Calculated properties

rMS-RPBEl run on (11-20) Ni2CuAl4 surface (R-3m), 10.1 Å thick film finished: work function Φ = 4.5 eV
DFT (r2SCAN) run on (110) Sc2HfIn surface (P4/mmm), 9.2 Å thick film finished: γ_surf = 1.3 J/m2
WC run on ZnAl3 (P4/mmm), (110) surface, 8.0 Å film finished: electronic density of states near the Fermi level (within about 0.2 eV) = 0.435 states/eV per atom
r2SCAN+D3(BJ)-ATM run on AgCN4H4 (P-1), neutral missing H atom (site 4 of 4), relative to the pure elements, supercell of 40 atoms finished: energy of formation = 1.9 eV
DFT (r2SCAN) run on (100) rubidium copper trichloride surface (I4/mmm), 10.2 Å thick film finished: γ_surf = 0.2 J/m2
DFT (PBEsol) run on (11-20) ULa2O6 surface (P-3m1), 3.9 Å thick film finished: γ_surf = 0.7 J/m2
rMS-RPBEl run on ScIn2S4 (Imma) finished: electronic density of states near the Fermi level (within about 0.4 eV) = 0.393 states/eV per atom
r2SCAN+rVV10 run on (100) sodium iodate surface (Pnma), 9.6 Å thick film finished: calculated band gap E_g = 4.0 eV
DFT (PBEsol) run on Ru2Co3, (001) thin film, approx. thickness: 13 Å, orientation: {110} (parent cubic basis), substitution: Pd for outermost Ru finished: magnetization M = 1.0 μB per atom
rev-vdW-DF2 run on TiIr4Al5 (P4/mmm) (remark: doubtful: it includes the strain energy of another functional's geometry) finished: formation energy = -0.8 eV/atom
optB88-vdW run on (110) FePt5Zn4 surface (P4/mmm), 7.9 Å thick film (remark: doubtful: it includes the strain energy of another functional's geometry) finished: γ_surf = 2.1 J/m2
DFT (PBEsol) run on La4SnSe3 (I4/mmm) finished: electronic density of states near the Fermi level (within about 0.2 eV) = 0.454 states/eV per atom, G_H = 35.24 GPa, Hill-averaged Young's modulus = 90.06 GPa, elastic stiffness c11 = 167.0 GPa, elastic stiffness c12 = 16.45 GPa, elastic stiffness c13 = 16.78 GPa
BLYP run on (311) RhCo3 surface (Pm-3m), 4.3 Å thick film (remark: doubtful: it includes the strain energy of another functional's geometry) finished: γ_surf = 1.8 J/m2
DFT (PBEsol) run on ordered CdSn0.5Si0.5As2 (I-4) finished: bulk elastic modulus = 61 GPa
DFT (r2SCAN) run on Au2Ag3 (Immm), (010) surface, 4.1 Å film (remark: doubtful) finished: work function Φ = 4.7 eV
DFT (PBEsol) run on ZrSnGeSiO8 (P1) finished: volumetric mass density = 2.987 g/cm^3, ⟨d_NN⟩ = 1.731 angstrom, unit-cell parameter a = 5.596 angstrom, cell parameter along the b axis = 5.601 angstrom, c = 7.782 angstrom, Sn–neighbour distance averaged over the 4 closest atoms = 1.947 angstrom
DFT (r2SCAN) run on Ca2PdAu3Ga4 (C222), Cd on the Au site (4-fold site), 1-in-9 replacement finished: unit-cell parameter a = 6.031 angstrom, cell parameter along the b axis = 6.134 angstrom, c = 10.80 angstrom, per-atom volume change ΔV/V_0 = 0.792 %
DFT (r2SCAN) run on ZnNbF6 (P312), neutral Nb interstitial, 24-atom cell finished: electronic density of states near the Fermi level (within about 0.4 eV) = 0.524 states/eV per atom
TPSS run on ordered Cs0.5KNa0.5AuAs (Pm) finished: calculated band gap E_g = 0.7 eV
hybrid DFT (HSE06) run on Nb3Ru5Co2Ag2 (Pm), neutral Nb on the Co site (next to 1 Co, 4 Nb and 7 Ru), relative to the pure elements, supercell of 24 atoms (remark: doubtful: it includes the strain energy of another functional's geometry) finished: energy of formation = 0.6 eV
hybrid DFT (HSE06) run on RuAl3 (P4_2/mnm), B on the Al site (9-fold site), 1-in-24 replacement finished: calculated largest energy gap near the Fermi level = 0.282 eV, calculated highest occupied to lowest unoccupied eigenvalue gap = 0.282 eV
hybrid DFT (HSE06) run on ZrPd2In, (110) film, about 9 Å thick, with Sn for the outermost In finished: calculated band gap E_g = 0.0 eV
HSE12 run on (010) CaPtSi surface (Pnma), 8.7 Å thick film finished: electronic density of states near the Fermi level (within about 0.2 eV) = 0.297 states/eV per atom
DFT (r2SCAN) run on MgCd2Y3Cu3 (Amm2) finished: electronic density of states near the Fermi level (within about 0.4 eV) = 0.705 states/eV per atom, excess enthalpy over a mechanical mixture of P-62m MgYCu and P-62m CdYCu = -6.212 meV atom⁻¹
DFT (PBEsol) run on MnGe4Se5 (I4) finished: magnetization M = 0.5 μB per atom
hybrid DFT (HSE06) run on GaScO3 (R3c) finished: calculated band gap E_g = 5.7 eV
DFT-LDA run on TiMo2Al (F-43m), Ga on the Al site, 1-in-16 replacement finished: electronic density of states near the Fermi level (within about 0.4 eV) = 0.917 states/eV per atom
DFT (r2SCAN) run on BeHg3Te4 (Amm2) finished: unit-cell parameter a = 4.475 angstrom, cell parameter along the b axis = 8.974 angstrom, c = 12.76 angstrom, volumetric mass density = 7.266 g/cm^3, ⟨d_NN⟩ = 2.658 angstrom, Te–neighbour distance averaged over the 4 closest atoms = 2.758 angstrom
DFT (PBEsol) run on Ca3Cu2Mn2Sb4 (P-3m1) finished: electronic density of states near the Fermi level (within about 0.4 eV) = 0.330 states/eV per atom, largest atomic spin magnetic moment = 3.770 μ_B
r2SCAN+SOC run on V6SiC3 (P2_1/m) finished: electronic density of states near the Fermi level (within about 0.4 eV) = 0.579 states/eV per atom
DFT-LDA run on (110) AgIn4 surface (I4/mmm), 9.3 Å thick film finished: calculated band gap E_g = 0.0 eV
r2SCAN+D3(BJ)-ATM run on indium vanadate (Cmcm), Pd on the vanadium site, 1-in-6 replacement finished: calculated highest occupied to lowest unoccupied eigenvalue gap = 0.790 eV